Simulation summary

We ran hybrid DFT (HSE06) on HfPt2 [I4/mmm, No. 139] and found that its formation energy is -1.20 eV per atom.
We ran MS1 on Pb2SnHgS4 [P2/m, No. 10] (remark: doubtful: it includes the strain energy of another functional's geometry) and found that its formation energy is -0.28 eV per atom.
When TeSe2 [P2_1, No. 4] is calculated with RPA@r2SCAN, the formation energy is 0.01 eV per atom.
We ran PET-MAD-S 1.6 (machine-learned potential) on Mg3Cd4Se7 [R3m, No. 160] and found that its formation energy is -1.06 eV per atom.
When In4Ga3N6Sb [R3m, No. 160] is calculated with DFT (LDA) (remark: doubtful: it includes the strain energy of another functional's geometry), the formation energy is -0.19 eV per atom.
When Rh3AgCu2Al2 [Pmmm, No. 47] is calculated with AM05 (remark: doubtful: it includes the strain energy of another functional's geometry), the formation energy is -0.43 eV per atom.
When MoCo3Si5 [I-4m2, No. 119] is calculated with r2SCAN+rVV10, the formation energy is -0.36 eV per atom.
We ran DFT-PBEsol on LaRhNiSnSb [P4/nmm, No. 129] and found that its formation energy is -0.79 eV per atom.
We ran DFT (r2SCAN) on Fe2NiB3 [R32, No. 155] (remark: doubtful: a missing or small moment may come from starting with too little spin, or none) and found that its formation energy is 0.11 eV per atom.
We ran DFT (r2SCAN) on Cd3HgSTe3 [R3m] (remark: doubtful: it includes the strain energy of another functional's geometry) and found that its formation energy is -0.33 eV per atom.
When HgS (mercury sulfide) [R3m, No. 160] is calculated with DFT (r2SCAN), the formation energy is -0.19 eV per atom. Measurements on HgS (phase not stated) find a formation enthalpy of -58.2 kJ/mol (298 K).
We ran PET-OMAD-S (machine-learned potential) on Ag2Pb3 [P6_3/mmc, No. 194] and found that its formation energy is 0.09 eV per atom.
We ran DFT-PBEsol on Co4Pd [R-3m, No. 166] (ferromagnetic) and found that its formation energy is 0.09 eV per atom.
When Y2Au6Al [C2/m, No. 12] is calculated with SG4, the formation energy is -0.64 eV per atom.
When Rb2In2As2O [C2/m, No. 12] is calculated with DFT (r2SCAN), the formation energy is -0.93 eV per atom.
We ran hybrid DFT (HSE06) on Co2SbPO6 [Cmcm, No. 63] (remark: not the ground state; doubtful: it includes the strain energy of another functional's geometry) and found that its formation energy is -1.89 eV per atom.
When Cu2HgPbS4 [I-42m] is calculated with DFT-PBEsol, the formation energy is -0.25 eV per atom.
We ran DFT-PBEsol on Sr5Ga5Pb [P-6m2] and found that its formation energy is -0.50 eV per atom.
We ran DFT (r2SCAN) on ZnSn2Se3 [I4/mmm, No. 139] and found that its formation energy is -0.41 eV per atom.
When Ti4TaCrSi4 [P3m1, No. 156] is calculated with DFT-PBEsol, the formation energy is 0.08 eV per atom.
When TaCo6Ge5 [Cmmm, No. 65] is calculated with PET-OMat-S (machine-learned potential), the formation energy is -0.09 eV per atom.
When W2MoS4Te2 [P3m1, No. 156] is calculated with DFT (LDA) (remark: doubtful: it includes the strain energy of another functional's geometry), the formation energy is -0.71 eV per atom.
We ran DFT (r2SCAN) on NaAuF4 (sodium tetrafluoroaurate) [P4/mmm, No. 123] and found that its formation energy is -1.54 eV per atom.
When MnAgGa2 [P4/mmm, No. 123] is calculated with MS2, the formation energy is -0.12 eV per atom.
We ran DFT (r2SCAN) on Cu2CoGaSe4 [I-42m, No. 121] (remark: doubtful: it includes the strain energy of another functional's geometry) and found that its formation energy is -0.42 eV per atom.
We ran DFT (r2SCAN) on monoclinic cobalt monogermanide and found that its formation energy is -0.06 eV per atom.
When Ti4Ru8SnGe3 [Pm-3m] is calculated with PET-OMat-S (machine-learned potential), the formation energy is -0.64 eV per atom.
We ran DFT (LDA) on CoAu4Mg3 [I4/mmm, No. 139] (remark: doubtful: it includes the strain energy of another functional's geometry) and found that its formation energy is -0.36 eV per atom.
We ran DFT (LDA) on FeCo7 [P-6m2, No. 187] (remark: doubtful: it includes the strain energy of another functional's geometry) and found that its formation energy is 0.03 eV per atom.
We ran r2SCAN+rVV10 on Zr5SSe4Te5 [P3m1, No. 156] and found that its formation energy is -1.33 eV per atom.
We ran DFT-PBEsol on CdZnTiSe4 [I-4, No. 82] and found that its formation energy is -0.67 eV per atom.
When In2Al4As3P3 [P3m1, No. 156] is calculated with DFT (r2SCAN), the formation energy is -0.56 eV per atom.